When SiH2I2 adsorbed on a free monolayer of h-BN (coverage 0.74 per nm², intact) is calculated with RPBE-D3//r2SCAN+rVV10 (remark: not checked against measurements), the binding energy to the surface (negative if bound) is -0.39 eV.
When B2H6 adsorbed on Ir(111), with a quarter layer of O in fcc hollows (2×2) (coverage 0.98 per nm², intact) is calculated with vdW-DF2 (remark: not checked against measurements; at best metastable, as a reacted form is lower in r2SCAN+rVV10), the binding energy to the surface (negative if bound) is -0.26 eV.
We ran RPBE-D3//r2SCAN+rVV10 on atomic H adsorbed on hydroxylated monoclinic HfO2(-111), with 2.3 terminal OH and 2.3 bridging OH per nm² (coverage of 0.76 × 10¹⁴ cm⁻²) (remark: not checked against measurements; a bond of the surface opens) and found that its binding energy to the surface (negative if bound) is -0.66 eV and its adsorption energy relative to ½ H2 is 1.63 eV.
When amorphous SiO2 bearing 4.1 Si-CH3 per nm², with adsorbed H2O2 (not dissociated, surface concentration 0.69E14 cm-2) is calculated with r2SCAN+rVV10 (remark: not checked against measurements; one small patch, and a learned potential made the glass; at best metastable, as a reacted form is lower in r2SCAN+rVV10), the binding energy to the surface (negative if bound) is -0.57 eV.
When HNEtMe adsorbed on TiN(111), with a full layer of NH in the places of the next N (not dissociated, surface concentration 1.08E14 cm-2) is calculated with vdW-DF2 (remark: not checked against measurements; an idealized termination), the binding energy to the surface (negative if bound) is -0.41 eV.
We ran optB88-vdW//rev-vdW-DF2 on Al(pentane-2,4-dionato)(CH₃)₂ adsorbate on IrAl(110) with mixed Al/Ir termination (acac: acetylacetonate) (remark: the same calculation in rev-vdW-DF2 missed its lab check; a bond is so stretched that an adsorbate may be little more than its pieces) and found that its ΔE_ads (negative for stable adsorption) is -1.79 eV and its formation energy referenced to solid Al and gas-phase CH4, H2O and H2 is 2.52 eV.
We ran r2SCAN+rVV10 on Y(MeCp)3 adsorbed on bare Cu(111) (coverage 0.67 per nm², intact) (remark: this method missed its lab check) and found that its binding energy to the surface (negative if bound) is -1.32 eV.
When CH3CH2CH2CH3 adsorbed on the (110) facet of Al3Ti with Al as the terminating layer is calculated with RPBE//rev-vdW-DF2 (remark: the same calculation in rev-vdW-DF2 missed its lab check), the ΔE_ads (negative for stable adsorption) is 0.15 eV and the ΔE_form (ref. CH4(g) and H2(g)) is 2.54 eV.
We ran optB88-vdW//rev-vdW-DF2 on CH3CH2CHCH2 adsorbed on Mo(110) (remark: the same calculation in rev-vdW-DF2 missed its lab check) and found that its ΔE_ads (negative for stable adsorption) is -1.78 eV and its ΔE_form (ref. CH4(g) and H2(g)) is 1.66 eV.
We ran r2SCAN+rVV10//rev-vdW-DF2 on SiBr2Cl2 on the Si-terminated (021) facet of TiSi2 in the C49 structure (axis convention a < c < b) (remark: the same calculation in rev-vdW-DF2 missed its lab check) and found that its ΔE_ads (negative for stable adsorption) is -0.42 eV and its formation energy relative to HCl(g), SiH4(g), HBr(g) and H2(g) is -3.63 eV.
We ran vdW-DF2 on ruthenocene on a clean nickel (111) surface (not dissociated, surface concentration 1.20E14 cm-2) (remark: the same calculation in r2SCAN+rVV10 missed its lab check; at best metastable, as a reacted form is lower in r2SCAN+rVV10) and found that its binding energy to the surface (negative if bound) is -0.50 eV.
We ran RPBE-D3//r2SCAN+rVV10 on SiMe2(NMe2)2 adsorbed on a free monolayer of MoS2 (coverage 0.72 per nm², intact) (remark: not checked against measurements) and found that its binding energy to the surface (negative if bound) is -0.61 eV.
When NH3 on fluorinated α-Al2O3(0001) with 15.3 bridging F/nm² (not dissociated, surface concentration 0.73E14 cm-2) is calculated with RPA+rSE@PBEsol//r2SCAN+rVV10 (remark: not checked against measurements), the binding energy to the surface (negative if bound) is -0.17 eV.
When N2H4 on acac-precovered Ru(0001) (2.5 acac/nm²) (1.59 nm² cell, acac: acetylacetonate) is calculated with RPBE//rev-vdW-DF2 (remark: the same calculation in rev-vdW-DF2 missed its lab check on clean surfaces), the ΔE_ads (negative for stable adsorption) is -0.94 eV.
We ran rev-vdW-DF2//r2SCAN+rVV10 on CF2 on the fully Si–H terminated 4H-SiC(0001) surface (not dissociated, surface concentration 1.02E14 cm-2) (remark: not checked against measurements; at best metastable, as a reacted form is lower in r2SCAN+rVV10) and found that its binding energy to the surface (negative if bound) is -0.10 eV.
We ran rev-vdW-DF2//r2SCAN+rVV10 on BMe3 adsorbed on β-Si3N4(0001) with 6.0 NH2 and 6.0 NH per nm² (not dissociated, surface concentration 0.67E14 cm-2) (remark: not checked against measurements) and found that its binding energy to the surface (negative if bound) is -0.80 eV.
We ran RPBE-D3//r2SCAN+rVV10 on atomic H adsorbed on hydroxylated rutile SnO2(110), with 4.7 terminal OH and 4.7 bridging OH per nm² (coverage of 0.78 × 10¹⁴ cm⁻²) (remark: not checked against measurements; a self-trapped state could be lower; the gap nearly closes, so it's sensitive to the cell and method; depends on the slab's thickness; a bond of the surface opens) and found that its binding energy to the surface (negative if bound) is -2.75 eV and its adsorption energy relative to ½ H2 is -0.46 eV.
We ran ωB97M-V//r2SCAN+rVV10 on tricarbonyl(2,3-dimethylbutadiene)ruthenium adsorbed on Si(100)-(2×1), with one H on each dimer atom (coverage 0.85 per nm², intact) (remark: not checked against measurements) and found that its binding energy to the surface (negative if bound) is -0.68 eV.
We ran r2SCAN+rVV10//rev-vdW-DF2 on cyclo[C(CH3)CH2CH2CH2CH] adsorbed on Si-terminated PtSi(011) (axes b < a < c) (remark: the same calculation in rev-vdW-DF2 missed its lab check) and found that its ΔE_ads (negative for stable adsorption) is -2.10 eV and its ΔE_form (ref. CH4(g) and H2(g)) is 3.84 eV.
When adsorbed SiH2Cl2 on the distorted bare c-TaN(100) surface (not dissociated, surface concentration 0.65E14 cm-2) is calculated with r2SCAN+rVV10 (remark: this method missed its lab check; the thin slab distorts; the surface is metastable, as it has a lower form; at best metastable, as a reacted form is lower in r2SCAN+rVV10), the binding energy to the surface (negative if bound) is -2.57 eV.
We ran RPBE//rev-vdW-DF2 on C2H4 adsorbed on Al-terminated θ-CuAl2(001) precovered with 10.9 O per nm² (1.46 nm² cell) (remark: the same calculation in rev-vdW-DF2 missed its lab check on clean surfaces; the surface itself rearranges; the layer rearranges into a higher form than its reference, and a lower one may exist; the layer has a lower arrangement that the search missed; may include a further rebuilding of the surface) and found that its ΔE_ads (negative for stable adsorption) is 0.31 eV and its change in E_ads with respect to the pristine surface (positive = less strongly bound) is 1.00 eV.
When HfCp(NMe2)3 adsorbed on fluorinated β-Ga2O3(010), with 2.9 terminal F and 8.7 bridging F per nm² (coverage 0.73 per nm², intact) is calculated with HSE06-D3//r2SCAN+rVV10 (remark: not checked against measurements; the surface is metastable, as it has a lower form), the binding energy to the surface (negative if bound) is -3.16 eV.
When AlMeCl2 adsorbed on bare Ge(100), with buckled dimers (p(2×2)) (not dissociated, surface concentration 0.78E14 cm-2) is calculated with r2SCAN+rVV10 (remark: this method missed its lab check; counts from the monomer, though the vapour can be largely dimers), the binding energy to the surface (negative if bound) is -1.69 eV.
When Hf(OMe)4 adsorbed on W(110), with half a layer of O in threefold hollows (2×1) (not dissociated, surface concentration 0.88E14 cm-2) is calculated with r2SCAN+rVV10 (remark: not checked against measurements; counts from the monomer, though the vapour can be largely dimers), the binding energy to the surface (negative if bound) is -2.62 eV.